Calculations on a near-interface V_N–H defect in the Al2O3/GaN(0001) stack (in the GaN, 1.5 Å away from interface 1 with Al2O3, gallium face (0001)) with HSE06 (remark: one site in one model) yield a net spin polarization N↑ − N↓ in charge state +1 of 1 μB, a H–Ga bond length, the shortest bond of the H atom, in charge state +1 of 1.715 Å, an IAO-based partial atomic charge on H at total charge +1 of -0.16 e and a largest local magnetic moment by Hirshfeld analysis, on Ga, charge state +1 of 0.24 μB.

Calculations on a Si vacancy near the Si2N2O/Si(001) interface (2.3 Å into the Si from interface 1, at a site bonded to 4 Si) with HSE06 (remark: one site in one model) yield a net spin polarization N↑ − N↓ in charge state +2 of 0.00 μB and a shortest Si-Si distance across the vacancy in charge state +2 of 2.47 Å.

With HSE06, we obtain for a regular C-C bond with added Cl near the interface of SiO2 on the polar faces of 4H-SiC (model 4) (1.1 Å inside 4H-SiC from interface 1, SiO2/4H-SiC on the (0001) Si face) (remark: one site in one model; the passivant doesn't stay bonded at the defect; the defect moves or rebonds away from this site) a net spin polarization N↑ − N↓ in charge state +1 of 0.00 μB, a Cl–C bond length, the shortest bond of the Cl atom, in charge state +1 of 1.703 Å and an IAO-based partial atomic charge on Cl at total charge +1 of 0.16 e.

With HSE06, we obtain for O vacancy decorated with 2 H atoms near the amorphous SiO2/amorphous InGaZnO4 interface (5.6 Å from interface 2 on the amorphous SiO2 side) (remark: one site in one model) a net spin polarization N↑ − N↓ in charge state 0 of 0.00 μB.

With HSE06, we obtain for a near-interface V_O–N defect in the Al2O3/Al0.25Ga0.75N(0001) stack (interface 2, Al0.25Ga0.75N (000-1) (N face)/amorphous Al2O3, d = 1.1 Å into the Al2O3) (remark: one site in one model) a net spin polarization N↑ − N↓ in charge state 0 of 1 μB, a N–Al bond length, the shortest bond of the N atom, in charge state 0 of 1.854 Å, an IAO-based partial atomic charge on N at total charge 0 of -0.74 e and a largest local magnetic moment by Hirshfeld analysis, on N, charge state 0 of 0.73 μB.

Calculations on an O vacancy near the interface of orthorhombic HfO2(100) on amorphous Al2O3 (5.1 Å into the amorphous Al2O3 from interface 2, at a site bonded to 3 Al) with HSE06 (remark: one site in one model) yield a net spin polarization N↑ − N↓ in charge state +2 of 0.00 μB and a shortest Al-Al distance across the vacancy in charge state +2 of 3.31 Å.

With HSE06, we obtain for Hf-site Al near the a-HfO2/a-SiO2 interface (site in the amorphous HfO2 film, 0.2 Å off interface 2, CN = 7 (O)) (remark: one site in one model) a net spin polarization N↑ − N↓ in charge state 0 of 1 μB, an Al–O bond length, the shortest bond of the Al atom, in charge state 0 of 1.732 Å, an IAO-based partial atomic charge on Al at total charge 0 of 1.31 e and a largest local magnetic moment by Hirshfeld analysis, on O, charge state 0 of 0.46 μB.

With HSE06, we obtain for a Ga-site vacancy near the interface of Al2O3 on GaAs(001) terminated by Ga (interface 1 (Al2O3 on the upper cation-terminated (001) face of GaAs), 0.8 Å into GaAs, bonded to 2 As + 2 O) (remark: one site in one model) a net spin polarization N↑ − N↓ in charge state +1 of 0.00 μB and a shortest distance between neighbouring atoms across the vacancy, O-As, charge state +1 of 1.83 Å.